Calculated properties

HfS$_3$ (P2$_1$/m, no. 11), sheared by +3.6% between the [100] and [010] axes by r2SCAN+D3(BJ) (remark: without LO-TO splitting) → highest optical phonon frequency at Γ 534 cm-1; vs measured: unstrained HfS3 (P21/m): highest zone-centre phonon = 524 cm⁻¹ (298 K, Ag mode, Raman)
fergusonite NbLuO$_4$ (C2/c, no. 15), under biaxial strain of +2% in the (001) plane by PBEsol (remark: without LO-TO splitting) → highest optical phonon frequency at Γ 787 cm-1
Ag$_2$O$_3$ (Fdd2, no. 43) by PBEsol (remark: without LO-TO splitting) → highest optical phonon frequency at Γ 577 cm-1
Cu2YGaS4 (I-4), on the lattice of Cu2InGaS4 by r2SCAN (remark: without LO-TO splitting) → highest optical phonon frequency at Γ 366 cm-1